formula & symmetry & method & remark & softest optical mode frequency at q = 0 in GGA-PBEsol (negative if unstable) [cm^-1] & PBEsol maximum zone-center phonon frequency without the nonanalytic term [cm^-1] & minimum phonon wavenumber over wave vectors that double the unit cell (DFT-PBEsol, negative when imaginary) [cm^-1] & PBEsol minimum phonon frequency ω_min (negative if imaginary, otherwise set to 0) [cm^-1] & maximum phonon frequency (PBEsol) [cm^-1] & average phonon frequency (PBEsol) [cm^-1] \\
\hline
hcp Fe & P63/mmc & PBEsol, harmonic & relaxed again to a c axis 13% shorter than its try's & 249 & 340 & 173 & 0 & 344 & 260 \\